Formula	Symmetry	System	Method	Specific surface energy [J/m2]
ZrBaTeO6	P-31c, #163	(0001) surface plane	r²SCAN	0.71